Computed values

According to r2SCAN+rVV10, cubic manganese sulfide (100)/rhombohedral indium monoselenide (0001) has a work of separation of 0.35 J/m², a shortest distance across of 3.22 Å and an interface dipole of 0.15 eV.
At the r2SCAN+rVV10 level, Pm-3n Mo3Si(110) on F-43m AlAs(110) (remark: this method failed a lab check: work of separation) shows a work of separation of 3.02 J/m².
At the r2SCAN+rVV10 level, F-43m ScNiBi(110) on F-43m ScNiSb(110) shows a work of separation of 3.24 J/m², a shortest distance across of 2.59 Å and an interface dipole of 0.00 eV.
According to r2SCAN+rVV10, orthorhombic cobalt sulfarsenide (010)/kesterite CZTS(100) has a work of separation of 0.89 J/m², a shortest distance across of 2.21 Å and an interface dipole of 0.29 eV.